Computed values

Si5C3 [P-43m], +3% biaxial strain in the (001) plane / GGA-PBEsol / lowest optical phonon at the zone centre (negative if imaginary) 241.4 cm⁻¹
zinc-blende GaP [F-43m] / DFT-LDA / theoretical smallest direct gap 1.752 eV; vs experimental value: smallest direct gap 2.9 eV (0 K)